Simulation summary

formula & symmetry & functional & result \\
\hline
Ir2PtNi & No. 123 & DFT-r2SCAN & density 19.56 g/cm3; mean nearest-neighbour distance 2.595 Å; cell parameter a 2.720 Å; lattice constant c 7.322 Å; shortest Pt–X distance (X any atom) 2.720 Å \\
Pt2AuAl & No. 123 & MACE-MPA-0 (machine-learned potential) & compression modulus 177 GPa \\